DFT results

rock salt GaN with Sc on 66.7% of the cation sites, stress-free, one quasi-random Sc32Ga16N48 cell by HSE06 on r2SCAN+rVV10 geometries (remark: not checked against measurements) → highest filled level relative to the wurtzite phase's (aligned at the anions) 0.03 eV, lowest empty level relative to the wurtzite phase's (aligned at the anions) -0.63 eV
zinc blende ZnO with uncompensated vacancies on 4.17% of the O sites, stress-free, Zn48O46 cell by HSE06 on r2SCAN+rVV10 geometries (remark: not checked against measurements) → highest filled level relative to the wurtzite phase's (aligned at the anions) 0.24 eV, lowest empty level relative to the wurtzite phase's (aligned at the anions) -0.30 eV
hafnium-doped rocksalt AlN, dopant site fraction 12.5%, compensating cation-vacancy site fraction 4.17%, no applied stress, one SQS realization with cell contents Al40Hf6N48 by HSE06 on r2SCAN+rVV10 geometries (remark: not checked against measurements) → highest filled level relative to the wurtzite phase's (aligned at the anions) 0.12 eV, lowest empty level relative to the wurtzite phase's (aligned at the anions) -0.43 eV
zinc blende Al0.75Sc0.25N with Y on 4.17% of the cation sites, stress-free, one quasi-random Al34Sc12Y2N48 cell by HSE06 on r2SCAN+rVV10 geometries (remark: not checked against measurements) → highest filled level relative to the wurtzite phase's (aligned at the anions) -0.03 eV, lowest empty level relative to the wurtzite phase's (aligned at the anions) -0.78 eV
sphalerite-type AlN with Dy occupying 16.7% of the cation sublattice, no applied stress, one SQS realization with cell contents Al40Dy8N48 by HSE06 on r2SCAN+rVV10 geometries (remark: not checked against measurements; 4f levels left out) → highest filled level relative to the wurtzite phase's (aligned at the anions) -0.05 eV, lowest empty level relative to the wurtzite phase's (aligned at the anions) -0.61 eV
nitrogen-deficient layered hexagonal AlN (no buckling allowed) with Be at a cation fraction of 6.25% compensated by vacancies at 2.08% of the nitrogen positions, no applied stress, one SQS realization with cell contents Al45Be3N47 by HSE06 on r2SCAN+rVV10 geometries (remark: not checked against measurements) → highest filled level relative to the wurtzite phase's (aligned at the anions) 1.02 eV, lowest empty level relative to the wurtzite phase's (aligned at the anions) 0.50 eV
La-substituted AlN in the rocksalt structure (La cation-site fraction 8.33%), no applied stress, one SQS realization with cell contents Al44La4N48 by HSE06 on r2SCAN+rVV10 geometries (remark: not checked against measurements) → highest filled level relative to the wurtzite phase's (aligned at the anions) 0.26 eV, lowest empty level relative to the wurtzite phase's (aligned at the anions) -0.34 eV
zinc blende GaN with Mg on 16.7% of the cation sites and Hf on 16.7% of the cation sites, stress-free, one quasi-random Ga32Mg8Hf8N48 cell by HSE06 on r2SCAN+rVV10 geometries (remark: not checked against measurements) → highest filled level relative to the wurtzite phase's (aligned at the anions) -0.32 eV, lowest empty level relative to the wurtzite phase's (aligned at the anions) -0.11 eV